Calculated properties

Compound; Symmetry; Case; Functional; Remark; Result
near-interface H interstitial at Al2O3 on Al0.25Ga0.75N(0001); -; 5.0 Å into the Al0.25Ga0.75N from interface 2, the N face, (000-1), of Al0.25Ga0.75N against Al2O3, bonded to 1 Ga + 1 N at charge +1, bonded to 1 Al + 2 Ga at charge -1; HISS; "one site in one model; the same calculation in HSE06 missed its lab check"; (+1/-1) charge transition level above the VBM of Al0.25Ga0.75N 3.38 eV
C; Fd-3m; La on C's site, charge -1; PBEsol (partly with r²SCAN force constants) + T-matrix; "not checked against measurements; from a small supercell, whose images affect the defect strongly"; resonance frequency for phonon scattering 4.0 THz
silicon (100)-(2×1) with a single chlorine on each dimer atom; -; "etch step Cl2(g) → Cl (near the surface, with no covalent bond to it) + Cl (on a further Si), with none of the surface's bonds parted (the first reaction of Cl2 near the Si-Ge back bond of (*Ge)SiCl3; once the site has reacted with 2 Cl2; Ge in place of three of the site's Si neighbours), 1.18 nm² cell"; transition-state theory on HSE06-D3(BJ)//r²SCAN+rVV10; "r2SCAN+rVV10 missed its lab check on barriers; a higher saddle may lie on the way; another bond may react more easily; includes the strain of a crowded layer"; "log10 of the rate in s⁻¹ at which a free site reacts over the barrier with the gas at 1 Torr, 25 °C -21.2; log10 of the rate in s⁻¹ at which a free site reacts over the barrier with the gas at 1 Torr, 250 °C -11.0; log10 of the rate in s⁻¹ at which a free site reacts over the barrier with the gas at 1 Torr, 600 °C -5.5; log10 of the rate constant (s⁻¹) from the adsorbed state at 25 °C -15.1; log10 of the rate constant (s⁻¹) from the adsorbed state at 250 °C -3.7"
HZO; Pc; O_i-O_i, polar orthorhombic phase, Hf and Zr in alternate (001) planes, charge +1, spin 1/2, about C1 symmetry, nucleus: Hf with 8 O at 2.05 to 2.36 Å, 2.19 Å from the atom with the most spin; PBEsol on HSE06 geometries; "this charge is never the stable one; the isotropic part lacks core polarization"; "isotropic hyperfine coupling constant of ¹⁷⁷Hf -7.50 MHz; dipolar ¹⁷⁷Hf hyperfine coupling constant T (A∥ = a_iso + 2T) -0.33 MHz"
wurtzite-structure Al0.75Sc0.25N with 8.33% of its cation sites occupied by La; -; (0001) film at 0% biaxial strain, one quasi-random Al32Sc12La4N48 cell; DFT-LDA; the same calculation in r2SCAN+rVV10 missed its lab check; "ε_∞,⊥ 5.75; high-frequency dielectric constant parallel to the c axis 5.91"
amorphous SiO2 with 4.1 OH per nm²; -; "reaction O-[C4H12NSi]* + MoO2Cl2 → O-MoOCl2(O[C4H12NSi])* at a full inhibitor layer of bis(dimethylamino)dimethylsilane (bound by SiMe2(NMe2)2 + H* → SiC4H12N* + C2H7N; 2.1 per nm²), less one molecule per cell,, 1.45 nm² cell, gas at 10 Pa"; transition-state theory on r²SCAN+rVV10; "not checked against measurements; from a constrained structure, not a true saddle; one patch of a glass that a learned potential made; the reference layer relaxed to a lower form; the slab has a lower form; with estimated vibrations"; "log10 of the prefactor of the reaction from the adsorbed state in s⁻¹ at 400 °C 13.2; common logarithm of the forward reaction rate coefficient (per second, from the adsorbed state) at 400 °C 1.3"
Lu6MoSb2 (lutetium molybdenum antimonide); P-62m; r2SCAN structure; r²SCAN + spin-orbit coupling + Boltzmann transport with a constant mean free path; "not checked against measurements; without dispersion, so weakly bound layers or chains may lie too far apart"; "orbital contribution to the transverse MR ratio (3-axis avg., B·λ = 100 T·nm) 4.0 %; orbital contribution to the transverse MR ratio (3-axis avg., B·λ = 1000 T·nm) 160 %; ordinary (orbital) longitudinal magnetoresistance averaged over three axes at a field–mean-free-path product of 100 T nm 1.4 %; ordinary (orbital) longitudinal magnetoresistance averaged over three axes at a field–mean-free-path product of 1000 T nm 25 %"
gas-phase conversion of HfI4 to HfClI3 via protonolysis by HCl with release of HI; -; -; transition-state theory with Eckart tunneling on ωB97M-V//ωB97X-D3(BJ); this method missed its lab check on rates; "log10 k at 100 °C (high-pressure limit, k in cm³ molecule⁻¹ s⁻¹) -16.8; log10 k at 200 °C (high-pressure limit, k in cm³ molecule⁻¹ s⁻¹) -15.9; log10 k at 300 °C (high-pressure limit, k in cm³ molecule⁻¹ s⁻¹) -15.2; log10 k at 400 °C (high-pressure limit, k in cm³ molecule⁻¹ s⁻¹) -14.7"
O-vacancy defect in low-density a-InGaZnO4 (4.75 g cm⁻³); -; 168-atom sample no. 8; HSE06 (relaxed in HSE06) + transition-state theory with r²SCAN prefactors; "a learned potential made the glass; not checked against measurements; corrected for the glass's own relaxation; a lower path may be missing"; "base-10 logarithm of the defect diffusivity in cm²/s at 100 °C in the +2 charge state -23.0; base-10 logarithm of the defect diffusivity in cm²/s at 200 °C in the +2 charge state -18.6; base-10 logarithm of the defect diffusivity in cm²/s at 300 °C in the +2 charge state -15.6; base-10 logarithm of the defect diffusivity in cm²/s at 400 °C in the +2 charge state -13.6"
Nb-Au compound Nb3Au2; I4/mmm; r2SCAN structure; PBEsol + Boltzmann transport with a constant mean free path; the same calculation in r2SCAN missed its lab check; "Hall carrier density at 295 K from the absolute value of the average Hall coefficient 4.62 ×10²² cm⁻³; μ_H(295 K) per nm of mean free path 1.13 cm²/(V s)"
t-ZrO2:Tb (P42/nmc) with 6.25% Tb on the cation sublattice and 1.56% charge-compensating V_O on the O sublattice; -; stress-free, one quasi-random Zr30Tb2O63 cell; r2SCAN meta-GGA; not checked against measurements; "shortest pseudocubic lattice parameter 5.112 Å; second-longest pseudocubic lattice parameter 5.119 Å; longest pseudocubic lattice constant 5.211 Å"
hydrogenated amorphous silicon carbonitride (SiCN:H) with 21% H (modelled as Si46N32C26H28); -; one CH4 molecule, at one cell's lowest site, centred 1.74 Å from the nearest atom of the undisturbed glass, closest contact H to H 2.13 Å; r²SCAN on r²SCAN+rVV10 geometries; "not checked against measurements; the glass is a bond-switching model; bonds of the glass change; for the intact gas, which may also react with the glass; counted from a lower form of the glass"; energy of solution from the gas phase (negative if energetically favourable) -0.02 eV